| Crystal | Case | Theory | Thermochemical threshold energy at 0 K [eV] |
|---|---|---|---|
| gas-phase dissociative ionization e⁻ + 4-FC6H4NH2 → C6H4F (SMILES Fc1cc[c]cc1) + NH2⁺ + 2 e⁻ | parent molecule: 4-fluoroaniline | ωB97M-V//ωB97X-D3(BJ) | 15.58 |